DFT results

[r2SCAN] rhombohedral ordered OsTe1.5Se0.5 (space group R-3, no. 148): bulk modulus K = 143 GPa